Simulation summary

At the DFT-PBEsol level, tetragonal BiAlPt₂ZrHf in I-4 shows an orientationally averaged effective hole mass (harmonic average) of 0.622 m0.